Computed values

Formula & Space group & Method & Result \\
\hline
TaAlN & P4/nmm & PET-MAD-S 1.6 (machine-learned potential) & formation energy -0.7 eV atom⁻¹ \\
ThPdSn & F-43m & SevenNet-l3i5 (machine-learned potential) & lowest zone-center optical phonon frequency (negative if imaginary) 92.62 cm⁻¹ \\